Computed values

## LaTc$_2$Al$_2$B [#123]
DFT-r2SCAN results
absorption of a small sphere in water (400 to 700 nm): 19 μm²/μm³
absorption of a small sphere in water (700 to 1350 nm): 5.7 μm²/μm³

## CrCo2Ni [P4/mmm]
DFT-r2SCAN results
absorption of a small sphere in water (400 to 700 nm): 8.6 μm²/μm³
absorption of a small sphere in water (700 to 1350 nm): 2.9 μm²/μm³